3C-carborundum [F-43m], Si-site Mg, 3C, charge state +1, S = 3/2, approximately T_d symmetry by HSE06 hybrid DFT (remark: such values missed their lab check; not corrected for spin contamination; values under 150 MHz may be the supercell's) -> spin-spin contribution to the zero-field splitting D 0.00 MHz, magnitude of the zero-field splitting parameter E (spin-spin contribution only) 0.00 MHz
C [Fd-3m], Mg on C's site next to Sn on C's site, charge +2, spin 1, about C3v symmetry by DD-PBE0 on HSE06 geometries (remark: such values missed their lab check; probably depends on the cell's size; not corrected for spin contamination) -> spin-spin contribution to the zero-field splitting D 783 MHz, magnitude of the zero-field splitting parameter E (spin-spin contribution only) 0.00 MHz